1. GaNiPtZr [P-6m2, hexagonal]: PBEsol V/N 15.6 Å³/atom
2. Al2RhTi [P4mm, tetragonal]: PBEsol heat of formation -0.59 eV per atom
3. MoPt2Au2 [P-3m1], +2% uniaxial strain along [1-100]: EAM (force field) (remark: without LO-TO splitting) maximum zone-center phonon frequency (no LO-TO splitting) 189 cm^-1
4. Mg5S4Te [I-4m2, tetragonal]: HISS computed band gap 2.90 eV
5. CdTa2O6 [C2/m]: SevenNet-l3i5 (machine-learned potential) heat of formation -2.47 eV per atom
6. Ti2NbSb [P4/mmm]: MACE-MPA-0 (machine-learned potential) lowest zone-centre optic mode frequency (negative when imaginary) 110.6 cm^-1
7. CPb2Si5 [Cmm2, orthorhombic], same cell size and shape as Sn2Si5C: PBEsol computed band gap 0.00 eV
8. CaO4Zn3 [Pm-3m, cubic]: AM05 (remark: doubtful: the cell and its end members may not have kept one structure) excess enthalpy over a mechanical mixture of Fm-3m CaO and Fm-3m ZnO 93.10 meV/atom